crystal	symmetry	system	method	remark	result
TaSi2	P6222	Ir migration by the vacancy mechanism, on Si's site, paired with a vacancy of Si, rich limits set by the pure elements or spontaneous vacancies, ignoring other compounds	RPBE on r²SCAN geometries	the same calculation in r2SCAN missed its lab check; diffusion in real samples may be far faster	diffusion activation energy at the equilibrium vacancy concentration under Ta-rich conditions 1.79 eV; diffusion activation energy at the equilibrium vacancy concentration under Si-rich conditions 2.46 eV
bare hexagonal La2O3(0001) surface	-	surface O atom (bonded to 3 La, and to Mo of the adsorbate; 0.3 Å above the adsorbate-free surface's top heavy atom) beside intact adsorbed MoO2Cl2, coverage = 0.83/nm2	PBEsol ΔSCF on r²SCAN+rVV10 geometries	its lab check passed, but had no case like this; a little less sure, as it converged slowly	O 1s BE (vs. E_vac of the adsorbate-free surface, one-point calibration to experiment) 535.05 eV
amorphous SiO2 with 4.1 OH per nm²	-	W atom (in Cl4W; bonded to 4 Cl, and to 2 O of the surface) of the adsorbed product of the step O-H* + O-WCl5* → (O)2WCl4* + HCl (earlier: WCl6 binds at O-H and loses Cl as HCl), coverage 0.69 per nm²	HSE06 ΔSCF on r²SCAN+rVV10 geometries	its lab check passed, but had no case like this; one small patch, and a learned potential made the glass; the surface is metastable, as it has a lower form; its calibration, in a metal, may not carry over; the product may have lower forms; less sure, as electrons probably drifted into a level that the hole pulls down; functionals disagree widely; less sure for a transition metal in a compound	W 4f7/2 BE (vs. E_vac of the adsorbate-free surface, one-point calibration to experiment) 42.85 eV
IrAl3	P63/mmc	freestanding 0.77-nm-thick (0001)-oriented thin film, 6-layer slab, Al-terminated on both sides, surface layer 1.32 Å above the next Al/Ir layer before relaxation	RPBE on rescaled r²SCAN geometries	not checked against measurements	energy ΔE above the bulk crystalline phase (T = 0 K) 0.325 eV atom⁻¹; effective surface energy γ_eff at 0 K (excess energy per nominal area) 1.29 J/m²
bare cubic TaN(100), distorted	-	surface Ta atom (bonded to 5 N, and to Cl of the adsorbate; 0.6 Å below the adsorbate-free surface's top heavy atom) beside reacted SiCl2 (split into ClSi (on N and Ta) and Cl (on Ta)), coverage 0.65 per nm²	r²SCAN+rVV10	the thin slab distorts; the surface is metastable, as it has a lower form; includes a rearrangement of the slab; other products may be lower	shortest Ta–N bond 2.10 Å; largest bonded Ta–N distance 2.31 Å; d(Ta–Cl_ads) 2.66 Å
rhombohedral TiBaO3	-	iridium-on-titanium substitution	HSE06 hybrid DFT	-	lowest stable charge state q -1 e
amorphous gallium-zinc oxide (1:5 Ga:Zn)	-	O atom (bonded to 2 Ga and 2 Zn at 1.86 to 2.17 Å), melt-quench model no. 6, without defects	LAK on r²SCAN geometries	such values missed their lab check; a learned potential made the glass	nuclear quadrupole coupling constant C_Q of ¹⁷O 3.63 MHz
wurtzite GaN	P63mc	Ca on Ga's site next to Cd on Ga's site, charge +1, spin 3/2, about C1 symmetry, nucleus: Ga with 4 N at 1.92 to 1.96 Å, 1.96 Å from the atom with the most spin, the higher in isotropic coupling's size of 2 such	r²SCAN on HSE06 geometries	a state with opposed spins is lower; the ground state is unsure	⁶⁹Ga quadrupole coupling constant 18.0 MHz; Voronoi spin population of the atom -0.008 electrons
CH3CHI adsorbed on Rh(111) precovered with 5.0 I per nm²	-	1.01 nm² cell	rev-vdW-DF2	-	minimum bond length from adsorbed-species carbon to surface rhodium 2.02 Å; minimum bond length from adsorbed-species iodine to surface rhodium 2.63 Å; C-H bond length of the adsorbed species 1.10 Å; intramolecular C–C bond length of the adsorbed species 1.51 Å; C-I bond length of the adsorbed species 2.31 Å
anatase (TiO2)	-	zinc-on-titanium substitution, charge -1, spin 1/2, about C2v symmetry, nucleus: Ti with 6 O at 1.84 to 2.07 Å, 2.07 Å from the atom with the most spin, mean of 2 alike	r²SCAN on HSE06 geometries	this charge is never the stable one	C_Q(⁴⁷Ti) 17.7 MHz; Voronoi spin population of the atom -0.024 electrons
TS of the protolysis Mo(CH3O)F5(g) + CH3OH(g) → Mo(CH3O)2F4(g) + HF(g)	-	singlet PES	ωB97X-D3(BJ)	-	length of the developing hydrogen–fluorine bond 1.06 Å; MBO of the forming H–F bond 0.62
beta-Si3N4	P63/m	C on Si's site, net spin 0 μB at charge -2 and 1 μB at charge -3	HISS	one charge is never the lowest (negative U); such values missed their lab check	Franck–Condon energy E_FC in final charge state -2, from the ground-state geometry of initial charge state -3 1.96 eV
AsH3 adsorbed on the clean Ni(111) surface	-	non-dissociative adsorption, θ = 1.20 nm⁻²	vdW-DF2	the same calculation in r2SCAN+rVV10 missed its lab check; at best metastable, as a reacted form is lower in r2SCAN+rVV10	adsorption energy, negative when adsorption is favourable -0.55 eV
GaN in the NaCl (B1) structure containing 8.33% magnesium and 4.17% tantalum on the metal sites	-	zero stress, one Ga42Mg4Ta2N48 special quasirandom structure (SQS)	GGA-PBEsol	the same calculation in r2SCAN+rVV10 missed its lab check	relative energy with respect to the wurtzite phase 681.6 meV per formula unit
amorphous mixed oxide of indium, gallium and zinc in the atomic proportions 4:2:3	-	O atom (bonded to 2 In and 1 Ga; 3.10 Å from the defect) at an O vacancy (charge +2; the missing O was bonded to 1 In, 1 Ga and 1 Zn; nearest metals In at 2.3 Å, Zn at 2.7 Å, Zn at 2.7 Å, Ga at 3.2 Å and Ga at 3.4 Å)	HSE06 on r²SCAN geometries	such values missed their lab check; a learned potential made the glass; includes a lasting rearrangement of the glass	nuclear quadrupole coupling constant C_Q of ¹⁷O 5.18 MHz
hydroxylated cubic bixbyite In2O3(111) with 3.4 bridging OH groups per nm²	-	reaction O-SnMe(NMe2)2* + H2O → O-SnMe(NMe2)(OH)* + HNMe2 (co-reactant's ligand exchange; following O-H* + SnMe(NMe2)3 → O-SnMe(NMe2)2* + HNMe2; the grafted Sn is bonded to one O of the surface), periodic surface cell, 1.78 nm²	r²SCAN+rVV10	-	ΔZPE‡ (transition state minus adsorbed state) 0.00 eV; zero-point energy correction to the transition-state energy relative to the separated reactants 0.10 eV; ΔE_ZPE of adsorption, prior to reaction 0.10 eV; ZPE(separated products) − ZPE(separated reactants) 0.14 eV